## BaNiCuSi (space group No. 186)
r²SCAN results
resistivity at 300 K: 18.4 μΩ cm

## ZrNi2Cu (space group I-4m2)
r²SCAN results
resistivity at 300 K: 8.9 μΩ cm

## ordered Ba₀.₅Sr₀.₅ZnSi₀.₅Sn₀.₅ (space group No. 156)
GGA-PBEsol results
resistivity at 300 K: 69.2 μΩ cm

## HfZrMoAu (space group F-43m)
r²SCAN results
resistivity at 300 K: 20.3 μΩ cm

## B₃N₂As (space group No. 156)
r²SCAN results
resistivity at 300 K: 26.6 μΩ cm

## AgCu₇ (space group No. 225)
r²SCAN results
resistivity at 300 K: 2.2 μΩ cm

## Sc2PdRh (space group P4/mmm)
r²SCAN results
resistivity at 300 K: 8.6 μΩ cm

## Al3Si (space group Pm-3m), on the lattice of Al3Ge
GGA-PBEsol results
resistivity at 300 K: 8.3 μΩ cm

## o-MAX TiMo₂AlC₂
r²SCAN results
resistivity at 300 K: 54.8 μΩ cm

## TaAgZn2 (space group P4mm)
GGA-PBEsol results
resistivity at 300 K: 10.8 μΩ cm

## Ru₂RhNiAl₄ (space group No. 25), -2% [100] uniaxial strain
GGA-PBEsol results
resistivity at 300 K: 5.3 μΩ cm

## HfVC (space group No. 69)
r²SCAN results
resistivity at 300 K: 45.8 μΩ cm

## Sc₂HfGa (space group No. 123)
r²SCAN results
resistivity at 300 K: 45.9 μΩ cm

## Ag (space group No. 225), (111) biaxial strain, ε = -1.5%
GGA-PBEsol results
resistivity at 300 K: 1.5 μΩ cm
experiment: unstrained Ag (Fm-3m): resistivity = 1.61 μΩ cm (bulk)

## TaGa (space group No. 63)
r²SCAN results
resistivity at 300 K: 21.5 μΩ cm

## fcc Pt, +1% biaxial strain in (110), no Poisson relaxation
GGA-PBEsol results
resistivity at 300 K: 8.7 μΩ cm
experiment: unstrained Pt (face-centered cubic, Fm-3m): resistivity = 10.6 μΩ cm

## TiCuZnAl (space group F-43m)
GGA-PBEsol results
remark: doubtful: two programs disagree under PBEsol
resistivity at 300 K: 23.0 μΩ cm

## Ta2Nb3CN4 (space group P3m1)
r²SCAN results
resistivity at 300 K: 24.0 μΩ cm

## SrMgPd₆ (space group No. 123)
r²SCAN results
resistivity at 300 K: 17.2 μΩ cm

## Nb₄CN₃ (space group No. 10)
GGA-PBEsol results
resistivity at 300 K: 17.9 μΩ cm

## AgLaY (space group No. 63)
GGA-PBEsol results
resistivity at 300 K: 58.3 μΩ cm

## PtCuAl4 (space group R-3m)
GGA-PBEsol results
resistivity at 300 K: 6.8 μΩ cm

## Hf₂CSb (space group No. 166), using the Ti₂CSb cell parameters
GGA-PBEsol results
resistivity at 300 K: 20.1 μΩ cm

## PtNiAl₂ (space group No. 119)
r²SCAN results
resistivity at 300 K: 10.6 μΩ cm

## WNb (space group No. 227)
GGA-PBEsol results
resistivity at 300 K: 4.6 μΩ cm

## MoIr₂ (space group No. 63)
r²SCAN results
resistivity at 300 K: 18.6 μΩ cm

## Ir₄CuAl₃ (space group No. 123)
r²SCAN results
resistivity at 300 K: 7.1 μΩ cm

## BaMgGa₃ (space group No. 119)
GGA-PBEsol results
resistivity at 300 K: 31.5 μΩ cm

## Ru₅Rh₃ (space group No. 38)
GGA-PBEsol results
resistivity at 300 K: 9.8 μΩ cm

## Y2ZrAl6 (space group P6/mmm), on the lattice of Sc2ZrAl6
GGA-PBEsol results
resistivity at 300 K: 13.7 μΩ cm

## ZrPd₆In (space group No. 123)
r²SCAN results
resistivity at 300 K: 8.2 μΩ cm

## Ti₂CN (space group No. 36)
GGA-PBEsol results
remark: doubtful
resistivity at 300 K: 94.8 μΩ cm